DFT results

gas-phase OH⁺ formation via e⁻ + La(OH)2 → La(OH) + OH⁺ + 2e⁻ was studied in r2SCAN-D4//ωB97X-D3(BJ) (remark: not checked against measurements), where its E_th (thermochemical, 0 K) equals 18.11 eV.
An In atom (bonded to 6 O; 3.08 Å from the defect) at interstitial H (charge +1; as a hydroxyl; nearest metals Ga at 2.5 Å, Zn at 2.5 Å, Zn at 2.5 Å, Zn at 2.6 Å and Ga at 3.0 Å) in InGaZnO4 in the amorphous phase was studied in HSE06 on r2SCAN geometries (remark: such values missed their lab check, which had only other elements; a learned potential made the glass), where its QCC C_Q for In-115 equals -194 MHz.
interstitial O2 in amorphous In-Zn-O (In:Zn = 5:1) (at a site beside a void where it rests at charge 0 as a triplet O2 molecule, with O bonded to In at 2.65 Å, and O bonded to In at 2.54 Å) was studied in DD-PBE0 (remark: a learned potential made the glass; not checked against measurements, and a related check on crystals missed; one site in one model), where its E_CBM - E(0/2-) equals 0.49 eV, its E_CBM - E(0/1-) equals 1.04 eV and its E_CBM - E(1-/2-) equals -0.05 eV.
tetragonal (P42/nmc) ZrO2 co-doped with La on 6.25% and Ge on 3.12% of the cation sites, with compensating vacancies on 1.56% of the O sites (stress-free, one quasi-random Zr29La2GeO63 cell) was studied in HSE06 on r2SCAN+rVV10 geometries (remark: the same calculation in r2SCAN+rVV10 missed its lab check), where its E − E_Pca2_1 equals -29.1 meV per formula unit.
Si-Si bond cleavage in Si(OH)2F-SiH3 (a cluster model of silicon) by HF2⁻ in aqueous solution (3 further explicit waters, etchant at 1 mol/L, associative path) was studied in ωB97M-V/SMD//B3LYP-D4 (remark: this method missed its lab check), where its gas-phase electronic contribution to the activation free energy at 25 °C equals -66.6 kJ/mol, its continuum solvation contribution to the Gibbs energy of activation at 25 °C equals 70.1 kJ/mol, its ZPE contribution to ΔG‡ at 25 °C equals 7.1 kJ/mol, its thermal enthalpy part of the Gibbs energy barrier at 25 °C equals -0.6 kJ/mol and its −TΔS‡ at 25 °C equals 52.4 kJ/mol.
Within r2SCAN-D4//ωB97X-D3(BJ), the vapor-phase elimination of atomic H from SbHBr2 to give SbBr2 (remark: not checked against measurements) is found to have a BDE at 0 K of 2.48 eV.
cation-anion co-doped m-ZrO2 (P21/c), La on 3.12% of cation sites, F on 1.56% of anion sites (stress-free, one quasi-random Zr31LaO63F cell) was studied in r2SCAN+rVV10 (remark: not checked against measurements), where its E − E_Pca2_1 equals -26.2 meV per formula unit.
Within r2SCAN+rVV10//rev-vdW-DF2, C2H4(ads) → 2 CH2(ads) on CoSi2(111) with Si termination (remark: not checked against measurements) is found to have a ΔE of reaction with adsorbates at infinite separation of -0.01 eV.